First-principles data

When LiHf$_{2}$Al$_{9}$ [P4/mmm] is calculated with r2SCAN meta-GGA, the mean Bader basin volume (Li) is 3.3 Å³, the mean Bader basin volume (Hf) is 17.0 Å³ and the mean Bader basin volume (Al) is 17.8 Å³.
When Ca3SbP [R3c] is calculated with r²SCAN+rVV10, the mean Bader basin volume (Ca) is 16.2 Å³, the mean Bader basin volume (Sb) is 64.4 Å³ and the mean Bader basin volume (P) is 42.1 Å³.